First-principles data

When a C atom (in C4H11O3Si; bonded to 3 H and C; one of 2 alike) of the adsorbed product of the step O-Si(OEt)3* + H2O → O-Si(OH)(OEt)2* + EtOH (earlier: Si(OEt)4 binds at O-H and loses OEt as EtOH) on α-cristobalite SiO2(101) with 4.9 single silanols per nm² (coverage 0.61 per nm²) is calculated with r2SCAN ΔSCF on r2SCAN+rVV10 geometries (remark: not checked against measurements; the product may have lower forms), the core-level C 1s binding-energy shift (relative to C bonded to 3 H and C in gaseous Si(OEt)4) is -0.21 eV, the initial-state part of the C 1s shift (relative to C bonded to 3 H and C in gaseous Si(OEt)4) is 0.44 eV and the final-state (screening) part of the C 1s shift (relative to C bonded to 3 H and C in gaseous Si(OEt)4) is -0.65 eV.

We ran HSE06 on r2SCAN geometries on a Zn atom (bonded to 4 O at 1.91 to 2.06 Å) in a-InGaZnO4 model prepared by cooling at 270 K/ps (defect-free, quenched sample 3) (remark: such values missed their lab check; a learned potential made the glass) and found that its ⁶⁷Zn NMR quadrupolar coupling parameter C_Q is -19.6 MHz.